Computed values

r2SCAN+rVV10 predicts that the (20-3) AsSe2 surface (C2, no. 5) has a surface energy of 0.49 J/m2.